{"compound": "In3AlAs4", "space_group": "P-4m2", "method": "MN12-SX", "theoretical widest gap near the Fermi level [eV]": 0.490, "theoretical gap between filled and empty levels [eV]": 0.490}
{"compound": "AgHg2InS4", "space_group": "Cm, no. 8", "method": "PET-MAD-S 1.6+D3(BJ) (machine-learned potential)", "lowest optical phonon at the zone centre (negative if imaginary) [cm⁻¹]": 11.26}
{"compound": "(010) LaN2 surface", "space_group": "C2/c, no. 15", "system": "4.1 Å film", "method": "HSE06", "density of states within about 0.2 eV of the Fermi level [states/eV per atom]": 0.593}
{"compound": "Y2BiSbO8", "space_group": "Cmmm, no. 65", "system": "neutral vacancy on the oxygen sublattice (next to 1 Sb and 2 Y), 24-atom cell, from the pure elements", "method": "LDA", "remark": "doubtful: the cell isn't fully relaxed", "formation energy [eV]": 2.6}
{"compound": "MgZn4S3Te2", "space_group": "R3m, no. 160", "method": "PET-OMAD-S (machine-learned potential)", "elastic constant C44 [GPa]": 13.07, "Poisson's ratio (Hill average)": 0.338, "longitudinal speed of sound in a polycrystal [km/s]": 4.282, "transverse speed of sound in a polycrystal [km/s]": 2.118, "elastic Debye temperature [K]": 247.8}
{"compound": "Ba5Bi3", "space_group": "P63/mcm, no. 193", "method": "r2SCAN+rVV10+SOC", "density of states within about 0.4 eV of the Fermi level [states/eV per atom]": 0.402}
{"compound": "Mo3As", "space_group": "Pm-3n, no. 223", "method": "SevenNet-0 (machine-learned potential)", "bulk modulus [GPa]": 223}
{"compound": "InGaCrAlO6", "space_group": "R3, no. 146", "method": "PBEsol", "bulk modulus [GPa]": 208}
{"compound": "(11-20) Ag6Cu surface", "space_group": "R-3, no. 148", "system": "7.5 Å film", "method": "r2SCAN", "surface energy [J/m²]": 1.1}
{"compound": "Sc6SbAs3S2", "space_group": "P-1, no. 2", "method": "HSE06", "density of states within about 0.4 eV of the Fermi level [states/eV per atom]": 0.262}
{"compound": "La2Rh4ZnGe3", "space_group": "C222", "method": "PBEsol", "density of states within about 0.4 eV of the Fermi level [states/eV per atom]": 0.607}
{"compound": "Ni5Si", "system": "thin film exposing the (010) face, about 11 Å thick, with Cu for the outermost Ni", "method": "HSE06", "theoretical band gap [eV]": 0.0}